DFT results

At the r2SCAN+rVV10 level, neutral yttrium on the magnesium site in Mg2YAg (space group Cmcm) (pure-element reservoirs, 32-atom supercell) shows a formation enthalpy of 0.60 eV. At the PET-OMAD-S (machine-learned potential) level, a neutral Cu-on-Al antisite in PtCu2Al (space group I-4m2) (32-atom cell, from the pure elements) shows a formation enthalpy of 1.30 eV. According to DFT (PBEsol), the neutral phosphorus vacancy (site 3 of 5) in Ba2P7Br (space group P21/m) (pure-element reservoirs, 40-atom supercell) has a formation enthalpy of 2.35 eV. According to DFT-LDA, a neutral Sc vacancy in YScSb2 (space group P-3m1) (36-atom cell, from the pure elements) (remark: doubtful: it includes the strain energy of another functional's geometry) has a formation enthalpy of 4.34 eV. According to PET-OMAD-S (machine-learned potential), a neutral H vacancy in BaGaGeH (space group P3m1) (36-atom cell, from the pure elements) has a formation enthalpy of 0.45 eV. According to HSE06 hybrid DFT, the neutral nitrogen vacancy (next to 2 Ta and 2 Zr) in ZrTa2N4 (space group Cmcm) (pure-element reservoirs, 42-atom supercell) (remark: doubtful: it includes the strain energy of another functional's geometry) has a formation enthalpy of 2.77 eV. According to MS0, a neutral arsenic interstitial in RuPdAs (space group F-43m) (pure-element reservoirs, 48-atom supercell) (remark: doubtful: it includes the strain energy of another functional's geometry) has a formation enthalpy of 0.94 eV. According to DFT (PBEsol), a neutral oxygen interstitial in sodium metagermanate (space group Cm) (pure-element reservoirs, 36-atom supercell) (remark: doubtful: it relaxed to a cell whose proportions differ from the given one's by over 8%) has a formation enthalpy of 1.40 eV. At the r2SCAN meta-GGA level, the neutral tellurium vacancy (site 3 of 3) in Cd2Zn4S3Te3 (space group P3m1) (pure-element reservoirs, 48-atom supercell) shows a formation enthalpy of 3.54 eV. According to HSE06 hybrid DFT, the neutral iridium vacancy in YIrZn4 (space group F-43m) (pure-element reservoirs, 24-atom supercell) (remark: doubtful: it includes the strain energy of another functional's geometry) has a formation enthalpy of 3.49 eV. At the HSE06 hybrid DFT level, a neutral Se-on-P antisite in SrLaPSe (space group R3m) (28-atom cell, from the pure elements) (remark: doubtful: it includes the strain energy of another functional's geometry) shows a formation enthalpy of -1.21 eV. At the r2SCAN meta-GGA level, a neutral S vacancy (site 6 of 7) in W3VS7Se (space group P3m1) (36-atom cell, from the pure elements) (remark: doubtful: it includes the strain energy of another functional's geometry) shows a formation enthalpy of 3.17 eV. According to optB88-vdW, a neutral Zr interstitial in SnZrO3 (space group R-3) (40-atom cell, from the pure elements) (remark: doubtful: it includes the strain energy of another functional's geometry) has a formation enthalpy of -1.70 eV. At the DFT (PBEsol) level, the neutral hydrogen interstitial in PtNiCuAl (space group Pmmm) (pure-element reservoirs, 32-atom supercell) shows a formation enthalpy of 0.10 eV. At the optB88-vdW level, a neutral Sn vacancy (next to 1 Ag, 2 Au and 3 Ni) in Ni2AuAgSn4 (space group C2/m) (32-atom cell, from the pure elements) (remark: doubtful: it includes the strain energy of another functional's geometry) shows a formation enthalpy of 1.82 eV. At the rMS-RPBEl level, neutral iron on the platinum site in MoFe4Pt (space group F-43m) (pure-element reservoirs, 24-atom supercell) (remark: doubtful: it includes the strain energy of another functional's geometry) shows a formation enthalpy of 1.25 eV.